DFT results

When Cl on O's site next to Mg on Zn's site in wurtzite ZnO (space group P63mc) is calculated with HSE06 (remark: shallow levels aren't counted), the equilibrium charge state over the whole gap is 1 e.

We ran HSE06 on B_{Ge} in germanium (remark: shallow levels aren't counted) and found that its equilibrium charge state over the whole gap is -1 e.